Simulation summary

crystal, symmetry, system, theory, result
Ca5Ni3, C2/m, "double counting: fixed, bands: pbesol, kelvin: 600", "PBEsol+DMFT at 600 K with a fixed double counting, paramagnetic", PM-state E_gap (DMFT) 0.0 eV; effective mass enhancement from dynamical mean-field theory 1.10; electronic specific heat coefficient γ per formula unit from dynamical mean-field theory 11.3 mJ/(mol K²); largest persistent on-site moment along one axis in the paramagnetic DMFT solution 0.00 Bohr magnetons; largest unscreened (instantaneous) local moment along one axis within DMFT 0.87 Bohr magnetons
Mn3FeGe2, Ibam, -, "r2SCAN+DMFT at 600 K with a fixed double counting, paramagnetic", PM-state E_gap (DMFT) 0.0 eV; instantaneous on-site magnetic moment m_inst (DMFT) 3.53 Bohr magnetons; long-time μ_loc (DMFT) 3.32 Bohr magnetons